formula	space group	case	functional	result
CoGa2	P4/mmm	+2% biaxial strain in the (110) plane, other dimensions held	rev-vdW-DF2	near-Fermi-level density of states (DOS, window half-width ≈ 0.2 eV) 0.584 states/eV per atom; mean Fermi velocity ⟨vF⟩ 4.968 10⁵ m/s; elastic strain energy 10.07 meV per atom; mean in-plane stress (negative in compression) 5.500 GPa
tetragonal TaIrRhZn	I-4m2	-	LDA (VWN)	near-Fermi-level density of states (DOS, window half-width ≈ 0.2 eV) 0.291 states/eV per atom; mean Fermi velocity ⟨vF⟩ 6.992 10⁵ m/s
VRuPtPd	Pmmm	-	PBEsol	near-Fermi-level density of states (DOS, window half-width ≈ 0.2 eV) 0.979 states/eV per atom; mean Fermi velocity ⟨vF⟩ 3.019 10⁵ m/s; GH 143.5 GPa; Hill-averaged Young's modulus 366.7 GPa; VRH Poisson's ratio 0.278; polycrystalline longitudinal sound velocity 5.848 km s⁻¹
Nb2WMo	Pmmm	-	LDA	near-Fermi-level density of states (DOS, window half-width ≈ 0.2 eV) 0.593 states/eV per atom; mean Fermi velocity ⟨vF⟩ 7.597 10⁵ m/s
RbPdH3	P63/mmc	-	HSE06	near-Fermi-level density of states (DOS, window half-width ≈ 0.2 eV) 0.088 states/eV per atom
rhombohedral Zr₃N₂	R-3m	-	HSE06	near-Fermi-level density of states (DOS, window half-width ≈ 0.2 eV) 0.292 states/eV per atom
tetragonal TaAu₂Cu	P4mm	-	MS-PBEl	near-Fermi-level density of states (DOS, window half-width ≈ 0.2 eV) 0.614 states/eV per atom
orthorhombic Zr₄CN	Cmmm	-	AM05	near-Fermi-level density of states (DOS, window half-width ≈ 0.2 eV) 0.634 states/eV per atom